Calculated properties

Compound	Space group	Theory	Result
GeTe2	I-42d	r²SCAN+rVV10 and r²SCAN	longitudinal e_max 0.03 C/m²; maximum d33 over all directions 0.6 pC/N; max. shear d coefficient 11.2 pC/N; hydrostatic charge coefficient dh (absolute value) 0.0 pC/N; maximum longitudinal piezoelectric voltage coefficient 4.3 mV m/N; largest squared thickness coupling factor 0.1 %
BaGeIrO6	P312	r²SCAN and HSE06	longitudinal e_max 0.31 C/m²; maximum d33 over all directions 3.0 pC/N; max. shear d coefficient 5.9 pC/N; hydrostatic charge coefficient dh (absolute value) 0.0 pC/N; maximum longitudinal piezoelectric voltage coefficient 20.4 mV m/N; largest squared thickness coupling factor 0.3 %
Al2O7SiSr2	P21	r2SCAN meta-GGA	longitudinal e_max 0.16 C/m²; maximum d33 over all directions 1.7 pC/N; max. shear d coefficient 5.1 pC/N; hydrostatic charge coefficient dh (absolute value) 0.4 pC/N; maximum longitudinal piezoelectric voltage coefficient 25.3 mV m/N; largest squared thickness coupling factor 0.2 %
CdCu2S2SiTe2	Fmm2	r2SCAN meta-GGA	longitudinal e_max 0.25 C/m²; maximum d33 over all directions 4.4 pC/N; max. shear d coefficient 6.5 pC/N; hydrostatic charge coefficient dh (absolute value) 1.6 pC/N; maximum longitudinal piezoelectric voltage coefficient 45.2 mV m/N; largest squared thickness coupling factor 0.6 %
MoSeTe	R3m	r²SCAN+rVV10 and r²SCAN	longitudinal e_max 0.62 C/m²; maximum d33 over all directions 10.8 pC/N; max. shear d coefficient 11.7 pC/N; hydrostatic charge coefficient dh (absolute value) 9.6 pC/N; maximum longitudinal piezoelectric voltage coefficient 142 mV m/N; largest squared thickness coupling factor 6.1 %
Al4O7Sr	Pmn21	r2SCAN meta-GGA	longitudinal e_max 1.83 C/m²; maximum d33 over all directions 17.9 pC/N; max. shear d coefficient 26.1 pC/N; hydrostatic charge coefficient dh (absolute value) 15.1 pC/N; maximum longitudinal piezoelectric voltage coefficient 137 mV m/N; largest squared thickness coupling factor 24.9 %
Ag2SeSrTe	P3m1	r²SCAN+rVV10 and r²SCAN	longitudinal e_max 0.19 C/m²; maximum d33 over all directions 6.6 pC/N; max. shear d coefficient 12.6 pC/N; hydrostatic charge coefficient dh (absolute value) 1.8 pC/N; maximum longitudinal piezoelectric voltage coefficient 53.6 mV m/N; largest squared thickness coupling factor 0.4 %
dehydrated K-natrolite (Al2K2O10Si3)	-	r2SCAN meta-GGA	longitudinal e_max 0.94 C/m²; maximum longitudinal piezoelectric voltage coefficient 140 mV m/N; maximum effective transverse piezoelectric coefficient e31,f 0.34 C/m²; largest energy harvesting figure of merit e31,f²/ε 1.4 GPa